First-principles data

With PW91, we obtain for a 2D sheet of TiSnSe4 (C2/m) (1 layer) a DOS within ~0.2 eV of EF of 0.214 states/eV per atom.

With r2SCAN meta-GGA, we obtain for In2AlP3 (P-3m1) a DOS within ~0.2 eV of EF of 0.445 states/eV per atom.

Calculations on the Zr2NbN3(010) surface (Immm) (9.1 Å film) with DFT (PBE) (remark: doubtful) yield a DOS within ~0.2 eV of EF of 0.447 states/eV per atom.

Calculations on the MoGeSi(110) surface (I4mm) (6.9 Å film) with DFT (PBEsol) yield a DOS within ~0.2 eV of EF of 0.706 states/eV per atom.

With RPBE, we obtain for the TiGeSi(110) surface (F222) (8.5 Å film) a DOS within ~0.2 eV of EF of 0.533 states/eV per atom.

Calculations on TaP4 (P4/mmm) with r2SCAN meta-GGA yield a DOS within ~0.2 eV of EF of 0.388 states/eV per atom.

Calculations on the GeC3(100) surface (Imm2) (4.2 Å film) with DFT (PBE) yield a DOS within ~0.2 eV of EF of 0.208 states/eV per atom.

With DFT (PBE), we obtain for the (11-20) surface of CoNiSi4 (R-3m) (5.6 Å film) a DOS within ~0.2 eV of EF of 0.568 states/eV per atom.

With PBE+D3(BJ), we obtain for a 2D sheet of Sb4As3Br3 (C2/m) (1 layer) a DOS within ~0.2 eV of EF of 0.116 states/eV per atom.

Calculations on epsilon-Cu3Sn (Pmmn) with DFT (PBEsol) yield a DOS within ~0.2 eV of EF of 0.265 states/eV per atom.

With optB88-vdW, we obtain for the TaWMo2(110) surface (Fm-3m) (6.7 Å film) (remark: doubtful) a DOS within ~0.2 eV of EF of 1.045 states/eV per atom.

With DFT-LDA, we obtain for the NiAl2(001) surface (Immm) (4.0 Å film) a DOS within ~0.2 eV of EF of 0.754 states/eV per atom.

Calculations on a (101) slab of CuO (about 8 Å thick, with Se for the outermost O) with PBE+U yield a DOS within ~0.2 eV of EF of 0.316 states/eV per atom, a spin polarization around the Fermi energy of 10.80 % and a maximum local spin moment of 0.558 μB.

With r2SCAN meta-GGA, we obtain for TiVSi4 (F222) a DOS within ~0.2 eV of EF of 0.320 states/eV per atom.

With r²SCAN+D3(BJ)-ATM, we obtain for a sheet of MoReS4 (C2/m) (2 layers) a DOS within ~0.2 eV of EF of 0.431 states/eV per atom.

Calculations on TaNb2C3 (P-3m1) with DFT (PBE) yield a DOS within ~0.2 eV of EF of 0.314 states/eV per atom.